- Ge(100)-(2×1), with one H on each dimer atom versus amorphous SiO2 with 4.1 OH per nm², initial uptake of HfCl4 with no inhibitor, precursor at 10 Pa: transition-state theory on optB88-vdW//r2SCAN+rVV10 (no better than guessing on published processes) (remark: r2SCAN+rVV10 missed its lab check on sticking probabilities; first steps on ideal surfaces, not a film's selectivity; one patch of a glass that a learned potential made; the limits are for a further step that takes 1 s or no time; the slab has a lower form; this approach missed its lab check on selectivity) lower limit of the log10 uptake rate ratio (H-terminated Ge/SiO2) at 150 °C -13.9, lower limit of the log10 uptake rate ratio (H-terminated Ge/SiO2) at 250 °C -11.9, lower limit of the log10 uptake rate ratio (H-terminated Ge/SiO2) at 350 °C -10.5, log₁₀ of the H-terminated Ge to SiO2 uptake-rate ratio at 150 °C (upper limit) -10.8, log₁₀ of the H-terminated Ge to SiO2 uptake-rate ratio at 250 °C (upper limit) -9.5, log₁₀ of the H-terminated Ge to SiO2 uptake-rate ratio at 350 °C (upper limit) -8.6